DFT results

* TiTaRu₂ (space group P4/mmm, tetragonal): DFT-PBEsol formation energy per atom -0.53 eV per atom
* ordered Si₀.₅Ge₀.₅ (space group Cm, monoclinic): DFT-PBE formation energy per atom 0.02 eV per atom
* InGaSb2 (space group P3m1): DFT-PBEsol formation energy per atom -0.08 eV per atom
* rhombohedral LN (space group R3c, rhombohedral), initialized in the R3c phase: DFT-PBE formation energy per atom -2.59 eV per atom; vs experimental value: formation enthalpy = -1338 kJ/mol
* CoPd3Si4 (space group P4mm): DFT-PBE formation energy per atom -0.46 eV per atom
* Na₂YAuCl₆ (space group Fm-3m, cubic): DFT-PBE formation energy per atom -1.47 eV per atom
* CaAgCoAs₂ (space group I-4m2, tetragonal): DFT-r2SCAN (remark: doubtful: it includes the strain energy of another functional's geometry) formation energy per atom -0.38 eV per atom
* Ti₂PbCN₂ (space group P3m1, trigonal): optB88-vdW formation energy per atom -0.85 eV per atom
* SnSi7 (space group P-43m): DFT-PBEsol formation energy per atom 0.07 eV per atom
* TlBiTe2 (space group R-3m): PET-OMat-S (machine-learned potential) formation energy per atom -0.31 eV per atom
* Mg₃CdZn₄O₈ (space group Pm, monoclinic): DFT-r2SCAN formation energy per atom -2.07 eV per atom
* TaSbS₅ (space group I4mm, tetragonal): DFT (LDA) (remark: doubtful: it includes the strain energy of another functional's geometry) formation energy per atom -0.20 eV per atom